Compound & Space group & Functional & Result & experiment \\
\hline
α-tin(II) oxide & P4/nmm, no. 129 & DFT (r2SCAN) & density 6.25 g/cm³; energy above competing phases 41 meV/atom; cohesive energy 4.41 eV/atom & density = 6.45 g/cm³ (tetragonal, 298 K), cohesive energy = 837.1 kJ/mol (standard enthalpy of atomisation at 298 K) \\
magnesium polonide (MgPo) & R-3m, no. 166 & r²SCAN+rVV10 & density 6.81 g/cm³; energy above competing phases 19 meV/atom; cohesive energy 2.84 eV/atom & MgPo (NiAs type, P63/mmc): density = 6.7 g/cm³ (calculated from lattice parameters) \\
germanium(II) selenide (GeSe) & Cmcm, no. 63 & r²SCAN+rVV10 & density 4.79 g/cm³; energy above competing phases 30 meV/atom; cohesive energy 3.59 eV/atom; states at Fermi level 0.07 per eV per atom & GeSe (Pnma): cohesive energy = 3.33 eV per atom (heats of formation); GeSe (orthorhombic, Pnma): density = 5.6 g/cm³ (298 K) \\
LiIr$_{2}$SnSi$_{2}$ & P6$_{3}$/mmc, no. 194 & DFT (r2SCAN) & density 10.52 g/cm³; energy above competing phases 51 meV/atom; cohesive energy 5.29 eV/atom; states at Fermi level 0.27 per eV per atom & - \\